a-InGaZnO4 cooled at a rate of 3 × 10¹² K/s, O atom (bonded to 1 In and 3 Ga; 3.02 Å from the defect) at an O vacancy (charge +2; the missing O was bonded to 3 In and 1 Zn; nearest metals In at 2.2 Å, In at 2.3 Å, In at 2.6 Å, Zn at 2.7 Å and Ga at 3.1 Å) / LAK on r2SCAN geometries (remark: such values missed their lab check; a learned potential made the glass) / ¹⁷O C_Q: 2.73 MHz
α-quartz SiO2(0001) with 9.7 geminal silanols per nm², etch step (*O)Si(OH)3 + H2O(g) + NH3(g) → *OH + NH3(g) + Si(OH)4(g) (H2O breaking the last Si-O back bond, with NH3 as the proton's relay; once the site has reacted with 1 H2O), 1.44 nm² cell / HSE06-D3(BJ)//r2SCAN+rVV10 with a CCSD(T) cluster correction (remark: r2SCAN+rVV10 missed its lab check on barriers; other bonds change too) / energy barrier for the back reaction from the adsorbed product complex: 0.37 eV / largest forward energy span between any two states of the reaction profile, including desorption: 1.97 eV
BH adsorbed on Ru(10-11) / r2SCAN+rVV10//rev-vdW-DF2 (remark: the same calculation in rev-vdW-DF2 missed its lab check) / formation energy relative to BH3(g) and H2(g): -2.63 eV
bare Si(100), with buckled dimers (p(2×2)), surface Si atom (bonded to 3 Si, and to C of the adsorbate; 0.3 Å below the adsorbate-free surface's top heavy atom) beside intact adsorbed acetylacetone (enol), coverage 0.85 per nm² / r2SCAN+rVV10 (remark: at best metastable, as a reacted form is lower) / shortest Si–Si bond: 2.34 Å / Si-Si bond length (max): 2.37 Å / surface–adsorbate Si–C bond length: 1.95 Å
monoclinic HfO2 (space group P2_1/c, monoclinic), substitutional Se on the O site, at the O site with 3 Hf neighbors (average distance 2.08 Å), spin moment 0 μB in the +2 charge state and 1 μB in the +1 charge state / HSE06 (remark: it has rearranged away from the named sites; one charge is never the lowest (negative U); such barriers missed their lab check, and real ones can be far lower) / Eb (Marcus), electron capture, q = +2: 0.16 eV
splitting of Mo(CH3)F4* into co-products MoF4* and CH3* on the (110) face of molybdenum / r2SCAN+rVV10//rev-vdW-DF2 (remark: the same calculation in rev-vdW-DF2 missed its lab check) / activation energy from the adsorbed reactant: 0.62 eV